Computed values

| crystal | space group | theory | remark | calculated band gap [eV] |
|---|---|---|---|---|
| Na2ZrSnSe4 | P2/m | HSE06 | - | 0.12 |
| SrPdTe | P-6m2 | HSE06 | - | 0.00 |
| Ca2LaAg3 | Cmmm | r2SCAN | - | 0.00 |
| Rb2PaUSe6 | Fm-3m | HSE06 | - | 1.05 |
| DyCr6Ge6 | Amm2 | r2SCAN | 4f levels left out | 0.00 |
| CoTe6O13 | P-1 | HSE06 | - | 3.92 |
| C10H6Cd2O10 | C2/c | HSE06 | - | 4.02 |
| Zn2(SO3)(SO4) | P-1 | HSE06 | - | 5.27 |
| BaSrMgS3 | Pnma | r²SCAN+rVV10 | - | 2.71 |
| IrCl4F6 | P2_1/c | HSE06 | - | 0.21 |
| Bi4VTe7 | P-3m1 | HSE06 | - | 1.00 |
| NiMnI6 | C2/m | HSE06 | - | 0.00 |
| YAg2O4 | C2/c | r2SCAN | - | 0.48 |
| Na4UO2(CO3)3 | P-3c1 | HSE06 | - | 4.27 |
| HfZrGe2 | R-3m | HSE06 | - | 0.00 |
| Cu2MgSnSe4 | Pmn2_1 | HSE06 | - | 1.02 |